Calculated properties

In4Ga3Sb7 [R3], neutral Sb interstitial, 28-atom cell / r²SCAN / max. displacement of host atoms 1.893 Å
PdAg [P-6m2], (11-20) surface, 5.6 Å film / PET-MAD-S 1.6 (machine-learned potential) / surface energy γ 1.4 J/m²
Cr23C6-type Co$_{23}$B$_{6}$, point defect Li$_{Co}$ (next to 3 B), 1/23 substitution / r²SCAN / unit-cell parameter a 10.37 Å / mean dopant-site bond length (CN = 3) 2.166 Å / per-atom volume change ΔV/V$_{0}$ 0.283 %
LiCr$_{9}$Si$_{17}$ [C2] / r²SCAN / max. atomic spin moment m$_{s}$ 0.711 μ_B
NbTi$_{3}$C$_{2}$N$_{2}$(11-20) slab [R3m], 7.6 Å thick / r²SCAN / mean NN distance 2.046 Å / slab thickness between the outermost nuclei 6.287 Å / shortest interatomic contact 1.939 Å
AlGa$_{2}$Ag$_{3}$Se$_{6}$ [I-4], point defect Sn$_{Ga}$ (site 2 of 3), 1/4 substitution / r²SCAN (remark: doubtful: the moment doesn't fit the electron count, so bands are partly filled on this k-mesh) / total magnetic moment per cell 0.759 μ_B / max. atomic spin moment m$_{s}$ 0.117 μ_B
Sr2TiGaO6 [Fm-3m], neutral O interstitial, 30-atom cell / r²SCAN / max. displacement of host atoms 0.356 Å
Na3PuO4 [Fmmm], neutral Ar interstitial, 32-atom cell / GGA-PBEsol / total magnetic moment per cell 12 μ_B / max. atomic spin moment m$_{s}$ 2.668 μ_B
Zn$_{2}$Cu$_{2}$Au$_{2}$Pd(0 0 1) slab [C2/m], 18.8 Å thick / optB88-vdW / electronic DOS in a window of about ±0.2 eV centered on the Fermi energy 0.271 states/eV per atom
Ta2AuAl [P4/mmm], (110) surface, 6.0 Å film / LDA / theoretical band gap E$_{g}$ 0.0 eV
BiYLa(1 0 0) slab [P4/nmm], 11.5 Å thick / r²SCAN / work function 3.2 eV
2H-SnS2 [P-3m1] / PBEsol+D3 / cell volume per atom 22 Å^3/atom